First-principles data

With r²SCAN with HSE06 band edges, we obtain for Ge vacancy in Cd2GeSiP4 (space group I-4) a transition level above valence band (+2/+1) of 0.62 eV, a transition level below conduction band (+2/+1) of 1.47 eV, a transition level above valence band (+1/0) of 0.63 eV, a transition level below conduction band (+1/0) of 1.45 eV, a transition level above valence band (0/-1) of 1.61 eV and a transition level below conduction band (0/-1) of 0.48 eV. Calculations on sulfur replacing oxygen in beta-vanadium pentoxide (2e site (0.68, 0.25, 0.0)) with r²SCAN+rVV10 with HSE06 band edges (remark: further charges may be stable) yield a transition level above valence band (+4/+2) of 2.08 eV, a transition level below conduction band (+4/+2) of 0.81 eV, a transition level above valence band (+2/+1) of 2.19 eV, a transition level below conduction band (+2/+1) of 0.70 eV, a transition level above valence band (+1/0) of 2.36 eV and a transition level below conduction band (+1/0) of 0.53 eV. Calculations on interstitial H in Nd10S19 (space group P42/n) with r²SCAN with HSE06 band edges (remark: further charges may be stable; 4f levels left out) yield a transition level above valence band (+1/-1) of 1.13 eV and a transition level below conduction band (+1/-1) of 0.06 eV. Calculations on Cl on S's site in Bi2AsS2 (space group C2/m) (site 4i at 0.47 0 0.76) with r²SCAN+rVV10 with HSE06 band edges yield a transition level above valence band (+1/0) of 0.67 eV and a transition level below conduction band (+1/0) of 0.00 eV. Calculations on a sulfur-site vacancy in monoclinic CuPt<sub>2</sub>S<sub>4</sub> (space group P2/m) (crystallographic site 2n, (x, y, z) = (0.24, 0.5, 0.78)) with HSE06 yield a transition level above valence band (0/-1) of 0.81 eV and a transition level below conduction band (0/-1) of 0.10 eV. Calculations on N vacancy in Ba3NF3 (space group P21/m) with HSE06 (remark: further charges may be stable) yield a transition level above valence band (+3/+2) of 0.09 eV, a transition level below conduction band (+3/+2) of 2.19 eV, a transition level above valence band (+2/+1) of 1.44 eV and a transition level below conduction band (+2/+1) of 0.84 eV. Calculations on an oxygen-site vacancy in rhombohedral calcium stannate (CaSnO<sub>3</sub>) (space group R-3) with DD-RSH-CAM (remark: further charges may be stable) yield a transition level above valence band (+2/+1) of 3.84 eV, a transition level below conduction band (+2/+1) of 2.48 eV, a transition level above valence band (+1/0) of 4.07 eV and a transition level below conduction band (+1/0) of 2.25 eV. Calculations on aluminum replacing gallium neighboring hydrogen at an interstitial site in wurtzite gallium nitride (space group P6<sub>3</sub>mc) with r2SCAN yield a transition level above valence band (+1/-1) of 2.16 eV. With PBE0, we obtain for yttrium replacing calcium in cubic calcium fluoride (CaF<sub>2</sub>) (space group Fm-3m) (remark: the host may rearrange around Y_Ca(-1)) a transition level above valence band (+1/-1) of 9.20 eV. With r²SCAN with HSE06 band edges, we obtain for lithium replacing strontium in orthorhombic Sr<sub>2</sub>Bi<sub>2</sub>O<sub>7</sub> (space group Imma) (Wyckoff position 4a (0, 0, 0)) a transition level above valence band (+1/0) of 0.66 eV, a transition level below conduction band (+1/0) of 1.01 eV, a transition level above valence band (0/-1) of 0.70 eV and a transition level below conduction band (0/-1) of 0.96 eV. Calculations on lithium replacing beryllium in tetragonal MgBeSn<sub>2</sub>P<sub>4</sub> (space group I-4) with r²SCAN with HSE06 band edges yield a transition level above valence band (0/-1) of 0.05 eV and a transition level below conduction band (0/-1) of 1.82 eV. With HSE06, we obtain for fluorine replacing sulfur in orthorhombic ErCuS<sub>2</sub> (space group Pnma) (4c lattice site at (0.3, 0.25, 0.26) in reduced coordinates) (remark: 4f levels left out) a transition level above valence band (+1/-1) of 2.36 eV and a transition level below conduction band (+1/-1) of 0.30 eV. With HSE06, we obtain for Ca on Ga's site next to Ti on Ga's site in β-Ga2O3 (space group C2/m) (remark: at or just beyond a band edge in HSE06) a transition level above valence band (0/-1) of 4.22 eV and a transition level below conduction band (0/-1) of -0.04 eV. With DD-RSH-CAM, we obtain for a selenium-site vacancy in rhombohedral ZnAlAsSe (space group R3m) (remark: further charges may be stable) a transition level above valence band (+2/0) of 1.19 eV, a transition level below conduction band (+2/0) of 1.65 eV, a transition level above valence band (0/-2) of 2.28 eV and a transition level below conduction band (0/-2) of 0.56 eV. With HSE06, we obtain for antisite fluorine on the oxygen sublattice in monoclinic Sr<sub>3</sub>B<sub>6</sub>O<sub>11</sub>F<sub>2</sub> (space group P2<sub>1</sub>) (Wyckoff position 2a (0.31, 0.02, 0.69)) a transition level above valence band (+1/-1) of 5.11 eV and a transition level below conduction band (+1/-1) of 2.13 eV. With r²SCAN+rVV10 with HSE06 band edges, we obtain for the point defect F_{Te} in Ag2MgSiTe4 (space group I-42m) a transition level above valence band (+1/-1) of 0.63 eV and a transition level below conduction band (+1/-1) of 0.79 eV. Calculations on terbium replacing copper in monoclinic Cu<sub>2</sub>ZrTe<sub>3</sub> (space group C2/m) (Wyck. 4i, x/a = 0.05, y/b = 0, z/c = 0.15) with HSE06 (remark: further charges may be stable; 4f levels left out) yield a transition level above valence band (+2/+1) of 0.06 eV, a transition level below conduction band (+2/+1) of 0.24 eV, a transition level above valence band (+1/0) of 0.24 eV and a transition level below conduction band (+1/0) of 0.06 eV. Calculations on dysprosium replacing calcium in orthorhombic calcium bismuth tantalate (CaBi<sub>2</sub>Ta<sub>2</sub>O<sub>9</sub>) (space group Cmc2<sub>1</sub>) with HSE06 (remark: further charges may be stable; 4f levels left out) yield a transition level above valence band (+1/0) of 4.25 eV and a transition level below conduction band (+1/0) of 0.00 eV. Calculations on carbon replacing oxygen in monoclinic zinc oxysulfate (Zn<sub>3</sub>O(SO<sub>4</sub>)<sub>2</sub>) (space group P2<sub>1</sub>/m) (2e site (0.63, 0.25, 0.26)) with r²SCAN with HSE06 band edges yield a transition level above valence band (+2/+1) of 1.75 eV, a transition level below conduction band (+2/+1) of 3.87 eV, a transition level above valence band (+1/0) of 2.39 eV, a transition level below conduction band (+1/0) of 3.23 eV, a transition level above valence band (0/-1) of 4.04 eV and a transition level below conduction band (0/-1) of 1.58 eV. With r²SCAN+rVV10 with HSE06 band edges, we obtain for fluorine replacing tellurium in tetragonal Cu<sub>2</sub>BeSiTe<sub>4</sub> (space group I-42m) a transition level above valence band (+1/-1) of 0.20 eV and a transition level below conduction band (+1/-1) of 0.62 eV. Calculations on iron replacing tin in chalcopyrite MgSnSb<sub>2</sub> with r²SCAN+rVV10 with HSE06 band edges yield a transition level above valence band (0/-1) of 0.14 eV, a transition level below conduction band (0/-1) of 0.88 eV, a transition level above valence band (-1/-2) of 0.93 eV and a transition level below conduction band (-1/-2) of 0.10 eV. With HSE06, we obtain for lutetium replacing hafnium neighboring sulfur replacing oxygen in monoclinic hafnium oxide (remark: the host may rearrange around Lu_Hf–S_O(+5); Lu_Hf–S_O(+5) may not be converged; a level of Lu_Hf–S_O may be missing) a transition level above valence band (+5/+3) of 1.29 eV and a transition level below conduction band (+5/+3) of 4.40 eV. Calculations on cobalt replacing tantalum in triclinic Bi<sub>7</sub>Ta<sub>3</sub>O<sub>18</sub> (space group P1) (Wyckoff position 1a (0.19, 0.84, 0.19)) with HSE06 yield a transition level above valence band (-2/-3) of 1.24 eV and a transition level below conduction band (-2/-3) of 2.43 eV. Calculations on a sodium-site vacancy in hexagonal monosodium phosphoramidate (NaPO<sub>3</sub>NH<sub>3</sub>) (space group P6<sub>3</sub>) with DD-RSH-CAM (remark: further charges may be stable) yield a transition level above valence band (0/-1) of 2.57 eV and a transition level below conduction band (0/-1) of 7.42 eV. With r²SCAN+rVV10 with HSE06 band edges, we obtain for hydrogen at an interstitial site in α-mercury sulfide a transition level above valence band (+1/-1) of 1.92 eV and a transition level below conduction band (+1/-1) of 0.29 eV. Calculations on oxygen replacing sulfur neighboring rhenium replacing molybdenum in 2H-molybdenum disulfide (space group P6<sub>3</sub>/mmc) with r2SCAN yield a transition level above valence band (+1/0) of 0.74 eV. With HSE06, we obtain for hydrogen at an interstitial site in tetragonal barium trisulfide (BaS<sub>3</sub>) (space group P-42<sub>1</sub>m) a transition level above valence band (+1/0) of 0.96 eV, a transition level below conduction band (+1/0) of 1.51 eV, a transition level above valence band (0/-1) of 1.05 eV and a transition level below conduction band (0/-1) of 1.42 eV. With r²SCAN with HSE06 band edges, we obtain for an oxygen self-interstitial in YGG (yttrium gallium garnet) (remark: further charges may be stable) a transition level above valence band (+2/+1) of 0.30 eV, a transition level below conduction band (+2/+1) of 5.05 eV, a transition level above valence band (+1/0) of 1.21 eV, a transition level below conduction band (+1/0) of 4.14 eV, a transition level above valence band (0/-2) of 3.40 eV and a transition level below conduction band (0/-2) of 1.95 eV. With r²SCAN with HSE06 band edges, we obtain for lithium replacing calcium in rhombohedral calcium cyanamide (CaCN<sub>2</sub>) (space group R-3m) (remark: further charges may be stable) a transition level above valence band (0/-1) of 0.95 eV and a transition level below conduction band (0/-1) of 3.87 eV. With r²SCAN with HSE06 band edges, we obtain for hydrogen at an interstitial site in cubic Zn<sub>2</sub>Ti<sub>3</sub>O<sub>8</sub> (space group P4<sub>3</sub>32) (remark: further charges may be stable) a transition level above valence band (+1/0) of 3.86 eV and a transition level below conduction band (+1/0) of 0.56 eV. With HSE06, we obtain for C on As's site in MgCdSn2As4 (space group I-4) a transition level above valence band (0/-1) of 0.02 eV and a transition level below conduction band (0/-1) of 0.82 eV. Calculations on nitrogen replacing oxygen neighboring a gallium-site vacancy in monoclinic IGZO (InGaZnO<sub>4</sub>) (space group P2/m) (ordered alloy phase) with HSE06 (remark: the host may rearrange around N_O–v_Ga(+4); N_O–v_Ga(+4) may not be converged; the host may rearrange around N_O–v_Ga(+2)) yield a transition level above valence band (+4/+2) of 1.12 eV and a transition level below conduction band (+4/+2) of 1.86 eV.